Within B2GP-PLYP-D3(BJ)//ωB97X-D3(BJ), gaseous ReO2(NH2) (name: amidodioxorhenium) (remark: not checked against measurements) is found to have a vertical ionization energy of 9.01 eV, an adiabatic ionization energy of 8.85 eV, a vertical electron affinity of 0.64 eV, an adiabatic electron affinity of 1.41 eV and an anion vertical detachment energy of 2.19 eV.
Within r²SCAN-D4//ωB97X-D3(BJ), gaseous ZrMe (name: methylzirconium) (remark: not checked against measurements; a ground state's spin is unsure) is found to have a vertical ionization energy of 6.16 eV, an adiabatic ionization energy of 6.14 eV, a vertical electron affinity of 0.65 eV and an adiabatic electron affinity of 0.69 eV.
gaseous RhH(OAc)2 (name: bis(acetato)hydridorhodium) was studied in B2GP-PLYP-D3(BJ)//ωB97X-D3(BJ) (remark: not checked against measurements), where its vertical ionization energy equals 9.12 eV, its adiabatic ionization energy equals 8.83 eV, its vertical electron affinity equals 0.06 eV, its adiabatic electron affinity equals 1.58 eV and its anion vertical detachment energy equals 3.48 eV.
gaseous Hf(OEt) (name: ethoxohafnium) was studied in B2GP-PLYP-D3(BJ)//ωB97X-D3(BJ) (remark: not checked against measurements), where its vertical ionization energy equals 6.17 eV and its adiabatic ionization energy equals 5.93 eV.
gaseous ZnMe(NC4H8) (name: methyl(pyrrolidino)zinc) was studied in ωB97M-V//ωB97X-D3(BJ) (remark: not checked against measurements), where its vertical ionization energy equals 7.45 eV and its adiabatic ionization energy equals 7.05 eV.
Within r²SCAN-D4//ωB97X-D3(BJ), gaseous SnF3Cl (name: chlorotrifluorotin) (remark: not checked against measurements) is found to have a vertical ionization energy of 12.89 eV, an adiabatic ionization energy of 12.36 eV, a vertical electron affinity of 1.38 eV, an adiabatic electron affinity of 2.61 eV and an anion vertical detachment energy of 3.86 eV.
gaseous ZnCl(NSi2H6) (name: chloro(disilylamido)zinc) was studied in PBE0-D3(BJ)//ωB97X-D3(BJ) (remark: not checked against measurements), where its vertical ionization energy equals 9.43 eV, its adiabatic ionization energy equals 9.00 eV, its adiabatic electron affinity equals 1.07 eV and its anion vertical detachment energy equals 2.47 eV.
gaseous Hf(iPr)(OMe)3 (name: isopropyltrimethoxohafnium) was studied in B2GP-PLYP-D3(BJ)//ωB97X-D3(BJ) (remark: not checked against measurements), where its vertical ionization energy equals 8.04 eV and its adiabatic ionization energy equals 7.21 eV.
Within CCSD(T)//ωB97X-D3(BJ), gaseous OF (name: oxygen monofluoride) (remark: not checked against measurements) is found to have a vertical ionization energy of 12.89 eV, a vertical electron affinity of 1.76 eV and an anion vertical detachment energy of 2.48 eV.
Within ωB97M-V//ωB97X-D3(BJ), gaseous SiF(OSiH3) (name: fluoro(siloxo)silicon) (remark: not checked against measurements) is found to have a vertical ionization energy of 10.34 eV, an adiabatic ionization energy of 9.54 eV, an adiabatic electron affinity of 0.15 eV and an anion vertical detachment energy of 0.43 eV.
gaseous Hf(MeCp)2Me (name: methylbis(methylcyclopentadienyl)hafnium) was studied in PBE0-D3(BJ)//ωB97X-D3(BJ) (remark: not checked against measurements), where its vertical ionization energy equals 5.47 eV, its adiabatic ionization energy equals 5.43 eV, its adiabatic electron affinity equals 0.15 eV and its anion vertical detachment energy equals 0.22 eV.
Within r²SCAN-D4//ωB97X-D3(BJ), gaseous Al(vinyl)2 (name: divinylaluminium) (remark: not checked against measurements) is found to have a vertical ionization energy of 7.25 eV, an adiabatic ionization energy of 6.38 eV, a vertical electron affinity of 0.56 eV, an adiabatic electron affinity of 0.96 eV and an anion vertical detachment energy of 1.26 eV.
gaseous 1,3-C4H6 (name: 1,3-butadiene) was studied in ωB97M-V//ωB97X-D3(BJ), where its vertical ionization energy equals 8.98 eV and its adiabatic ionization energy equals 8.76 eV.
Within PBE0-D3(BJ)//ωB97X-D3(BJ), gaseous SbCl2I (name: dichloroiodoantimony) (remark: not checked against measurements) is found to have a vertical ionization energy of 9.63 eV, an adiabatic ionization energy of 9.50 eV and an adiabatic electron affinity of 2.06 eV.
gaseous C2F3 (name: trifluorovinyl radical) was studied in PBE0-D3(BJ)//ωB97X-D3(BJ) (remark: not checked against measurements), where its vertical ionization energy equals 10.40 eV, its vertical electron affinity equals 1.42 eV and its anion vertical detachment energy equals 2.87 eV.
gaseous SeF (name: selenium monofluoride) was studied in ωB97M-V//ωB97X-D3(BJ) (remark: not checked against measurements), where its vertical ionization energy equals 9.90 eV, its adiabatic ionization energy equals 9.80 eV, its vertical electron affinity equals 2.06 eV and its anion vertical detachment energy equals 2.32 eV.
gaseous GaCl2 (name: gallium dichloride) was studied in PBE0-D3(BJ)//ωB97X-D3(BJ) (remark: not checked against measurements), where its vertical ionization energy equals 9.34 eV, its adiabatic ionization energy equals 8.18 eV, its vertical electron affinity equals 2.33 eV, its adiabatic electron affinity equals 2.98 eV and its anion vertical detachment energy equals 3.53 eV.
gaseous SiH(OSiH3) (name: hydrido(siloxo)silicon) was studied in r²SCAN-D4//ωB97X-D3(BJ) (remark: not checked against measurements), where its vertical ionization energy equals 8.74 eV, its adiabatic ionization energy equals 8.14 eV, its vertical electron affinity equals 0.68 eV, its adiabatic electron affinity equals 0.95 eV and its anion vertical detachment energy equals 1.16 eV.
Within B2GP-PLYP-D3(BJ)//ωB97X-D3(BJ), gaseous Al(O2CH)2 (name: bis(formato)aluminium) (remark: not checked against measurements) is found to have a vertical ionization energy of 7.63 eV, an adiabatic ionization energy of 6.07 eV, a vertical electron affinity of 0.42 eV, an adiabatic electron affinity (the anion is rearranged) of 1.56 eV and an anion vertical detachment energy (the anion is rearranged) of 3.16 eV.
Within PBE0-D3(BJ)//ωB97X-D3(BJ), gaseous YCl3(NHMe2) (name: trichloro(dimethylamine)yttrium) (remark: not checked against measurements) is found to have a vertical ionization energy of 10.27 eV, an adiabatic ionization energy (the cation is in loosely held pieces) of 9.08 eV, an adiabatic electron affinity of 0.47 eV and an anion vertical detachment energy of 1.31 eV.
Within r²SCAN-D4//ωB97X-D3(BJ), gaseous SiH2(CF3) (name: dihydrido(trifluoromethyl)silicon) (remark: not checked against measurements) is found to have a vertical ionization energy of 9.60 eV, an adiabatic ionization energy (the cation is rearranged) of 6.85 eV, a vertical electron affinity of 1.40 eV and an anion vertical detachment energy of 2.63 eV.
gaseous GaHCl2 (name: dichlorohydridogallium) was studied in ωB97M-V//ωB97X-D3(BJ), where its vertical ionization energy equals 11.64 eV.
Within CCSD(T)//ωB97X-D3(BJ), gaseous NiI2 (name: nickel diiodide) (remark: not checked against measurements) is found to have a vertical ionization energy of 9.56 eV and an adiabatic electron affinity of 3.42 eV.
Within ωB97M-V//ωB97X-D3(BJ), gaseous WF5 (name: tungsten pentafluoride) (remark: not checked against measurements) is found to have a vertical ionization energy of 9.73 eV, an adiabatic ionization energy of 9.18 eV, a vertical electron affinity of 1.67 eV, an adiabatic electron affinity of 2.35 eV and an anion vertical detachment energy of 3.26 eV.